Computed values

| compound | space group | system | method | result |
|---|---|---|---|---|
| tetragonal NbTi | P4/nmm, tetragonal | (110) surface, slab thickness = 6.9 Å | r²SCAN | mean nearest-neighbour (NN) spacing 2.693 Å; slab thickness d between the centres of the outermost atoms 4.551 Å; shortest interatomic distance d_min 2.653 Å |
| tetragonal Ag4O5Te | I4/m, tetragonal | (100) surface, slab thickness = 12.4 Å | r²SCAN | mean nearest-neighbour (NN) spacing 2.071 Å; slab thickness d between the centres of the outermost atoms 11.51 Å; shortest interatomic distance d_min 1.862 Å |
| Ti6Bi2P | - | (10-10) film, about 12 Å thick (on the ordered crystal's own axes), with Sc for the outermost Ti | GGA-PBEsol | mean nearest-neighbour (NN) spacing 2.578 Å; distance between the outermost atomic planes 10.90 Å; nearest-neighbor distance between a substituted site and the rest of the film 2.635 Å |
| hexagonal BPTa2 | P6_3/mmc, hexagonal | (11-20) surface, slab thickness = 8.3 Å | r²SCAN | mean nearest-neighbour (NN) spacing 2.279 Å; slab thickness d between the centres of the outermost atoms 7.015 Å; shortest interatomic distance d_min 2.162 Å |
| tetragonal NbZn5Zr4 | P4/mmm, tetragonal | (110) surface, slab thickness = 4.8 Å | r²SCAN | mean nearest-neighbour (NN) spacing 2.797 Å; slab thickness d between the centres of the outermost atoms 3.248 Å; shortest interatomic distance d_min 2.730 Å |
| Ga2Al2NP3 | Cm | (010) surface, 3.7 Å film | HSE | mean nearest-neighbour (NN) spacing 2.050 Å; slab thickness d between the centres of the outermost atoms 2.989 Å; shortest interatomic distance d_min 1.788 Å |
| monoclinic GaInSSe | P2/m, monoclinic | (100) surface, slab thickness = 9.4 Å | GGA-PBEsol | mean nearest-neighbour (NN) spacing 2.446 Å; slab thickness d between the centres of the outermost atoms 9.164 Å; shortest interatomic distance d_min 2.366 Å |
| cubic Pt2ScY | Fm-3m, cubic | (110) surface, slab thickness = 7.1 Å | r²SCAN | mean nearest-neighbour (NN) spacing 2.835 Å; slab thickness d between the centres of the outermost atoms 5.022 Å; shortest interatomic distance d_min 2.749 Å |